Calculated properties

With LDA, we obtain for TaNbNi2Si4 (space group Pmmm) (at 2.5 GPa) a density of states within about 0.2 eV of the Fermi level of 0.303 states/eV per atom.

With r2SCAN+rVV10, we obtain for ZrPtSe2Te2 (space group P2/m) a density of states within about 0.2 eV of the Fermi level of 0.266 states/eV per atom.

Calculations on FePtPd6 (space group P4/mmm) (on the lattice of FePtNi6) with LAK yield a density of states within about 0.2 eV of the Fermi level of 0.656 states/eV per atom, a spin polarisation near the Fermi level of -38.44 % and a largest spin moment on one atom of 3.249 μB.

Calculations on MoRe (space group P3m1) (at 4 GPa) with RPBE yield a density of states within about 0.2 eV of the Fermi level of 1.116 states/eV per atom and a mean Fermi velocity of 3.747 10⁵ m/s.